Calculated properties

Crystal & Symmetry & System & Functional & Remark & Formation energy from the elements [eV/atom] \\
\hline
ZrTiV2Si2 & P4mm & - & r2SCAN-L & - & -0.7 \\
Mg3CdZr4Zn4 & I4mm & - & PBEsol & - & -0.1 \\
Cd2BaP2 & I4/mmm & - & vdW-DF-C09 & - & -0.6 \\
HfNb2WP4 & Pmm2 & - & r2SCAN+SOC & - & -1.0 \\
InB6P7 & Imm2 & - & MACE-MPA-0 (machine-learned potential) & - & -0.2 \\
CsTlZrF6 & P312 & - & PET-MAD-S 1.6 (machine-learned potential) & - & -3.4 \\
WMoRu2 & I4/mmm & - & r2SCAN & - & 0.1 \\
SrHgC2O6 & R-3 & - & HSE06 & - & -1.7 \\
In4Ga2P3As3 & P3m1 & - & PBEsol & - & -0.2 \\
WAu4 & R-3m & - & PBEsol & - & 0.2 \\
Ba2CN2Br2 & C2/m & - & PBEsol & - & -1.5 \\
Sc2SeI4 & I4/mmm & - & PBEsol & - & -0.4 \\
Be2Hg2STe3 & Pmm2 & - & BLYP+D4 & - & -0.3 \\
In3AlAs3Sb & Pmm2 & - & PBEsol & - & -0.2 \\
MgZn2WAs4 & I-42m & - & HSE06 & - & 0.0 \\
TiIrRhPb & I-4m2 & - & LDA & - & -0.4 \\
Fe6Co3Ni & Amm2 & - & PBEsol & - & 0.0 \\
YVSe4 & I41/a & - & LDA & - & -0.9 \\
NiPtH6 & R-3 & - & SevenNet-l3i5 (machine-learned potential) & - & 0.2 \\
Ag2Cu3 & R-3m & - & PBEsol & - & 0.2 \\
LaYO2H2 & P-4m2 & 1 + 1 superlattice & PBEsol & - & -2.3 \\
In2Ga3BN6 & Pmm2 & - & r2SCAN & - & -0.3 \\
Co4Al2InGe & Pmmm & - & HSE06 & doubtful & -0.2 \\
Hf2TiSSe5 & Cm & - & r2SCAN+D3(BJ) & - & -1.5 \\